Q: What does r2SCAN+U give for Tc4Cu3CaO12 [Im-3, No. 204]?
A: The K_0 is 229 GPa.

Q: What does r2SCAN give for CaSrS2 [P4/nmm, No. 129]?
A: The K_0 is 56 GPa.

Q: What does r2SCAN give for Re2Ta3C3 [I4/mmm, No. 139]?
A: The K_0 is 349 GPa.

Q: What does r2SCAN give for Nb2LaBaO7 [Imma, No. 74]?
A: The K_0 is 167 GPa.

Q: What does r2SCAN+U give for KFeO2 [Pna21]?
A: The K_0 is 38 GPa.

Task: estimate the PBEsol result for V2LiO4 spinel.
Answer: K_0 151 GPa

Q: What does r2SCAN give for Mn3V [Immm, No. 71]?
A: The K_0 is 89 GPa.

Task: estimate the r2SCAN result for Fe5VTi6N2 [R-3m, No. 166].
Answer: K_0 175 GPa

Task: estimate the r2SCAN+rVV10 result for KSbO2 [C2/c, No. 15].
Answer: K_0 36 GPa

Task: estimate the r2SCAN result for Sn3NiY [Pbcm, No. 57].
Answer: K_0 76 GPa

Task: estimate the r2SCAN result for Mo3TiN4 [P-3m1, No. 164].
Answer: K_0 350 GPa

Task: estimate the r2SCAN+U result for TiCrNaO4 [Pnma, No. 62].
Answer: K_0 156 GPa